Calculated properties

DFT-HSE06 gives VCrN in P-31m (SL with (m, n) = (2, 2)) a mean atomic volume of 9.6 Å³ per atom. AM05 predicts that AgPtB in P-6m2 (SL with (m, n) = (2, 2)) has a density of electronic states g(E) within roughly 0.4 eV on either side of the Fermi level of 0.300 states/eV per atom. evGW@r²SCAN predicts that ordered Sn0.5Ge0.5Se2 in P222_1 (SL with (m, n) = (2, 2)) has a computed VBM–CBM gap of 2.92 eV. DFT-PBEsol predicts that CsZnP in P63/mmc has a hole effective mass m_h* harmonically averaged over directions of 0.187 m_e, a G_H of 26.11 GPa, a VRH Young's modulus of 63.87 GPa, a C11 of 99.31 GPa, a C12 of 28.84 GPa and a C13 of 9.77 GPa.